Simulation summary

compound; space group; case; functional; remark; result
zircon-type ScPO4; I41/amd; +2% biaxial strain in the (001) plane; GGA-PBE; -; "strain energy 4.895 meV/atom; mean in-plane stress (negative in compression) 3.829 GPa"
LiNiGa2; Fm-3m; -; GGA-PBEsol; -; atomic volume 12.4 A^3/atom
alpha-GeTe; R3m; +3% biaxial strain in the (0001) plane, other dimensions held; GGA-PBEsol; -; lowest zone-center optical phonon frequency (negative if imaginary) 52.43 1/cm
Nb3Cr2N5; C2/m; -; GGA-PBE; -; bulk modulus K 272 GPa
Li2SbNbS6; R3; -; SevenNet-l3i5 (machine-learned potential); -; atomic volume 20.1 A^3/atom
In7Sb; P-6m2; -; PBE+D3; doubtful; D(E) averaged from about 0.2 eV below to about 0.2 eV above EF 0.509 states/eV per atom
NiAl; R-3m; +0.8% uniaxial strain along [1-100]; GGA-PBE; -; "D(E) averaged from about 0.2 eV below to about 0.2 eV above EF 0.396 states/eV per atom; average Fermi velocity 6.346 10⁵ m/s"
In2PSb; R3m; at 4 GPa; GGA-PBE; -; atomic volume 29.0 A^3/atom
WReO6; P21/m; on the lattice of WMoO6; r2SCAN+rVV10; -; D(E) averaged from about 0.4 eV below to about 0.4 eV above EF 0.187 states/eV per atom
TaNb3Se6; Pm; +2% biaxial strain in the (001) plane; GGA-PBEsol; -; "D(E) averaged from about 0.2 eV below to about 0.2 eV above EF 0.452 states/eV per atom; strain energy 6.658 meV/atom; mean in-plane stress (negative in compression) 2.793 GPa"
V2W3N5; P-6m2; +2.4% uniaxial strain along [0001]; vdW-DF-cx; -; D(E) averaged from about 0.2 eV below to about 0.2 eV above EF 0.362 states/eV per atom
TaMo2C3; P-6m2; -1.6% uniaxial strain along [0001]; GGA-PBE; -; atomic volume 10.7 A^3/atom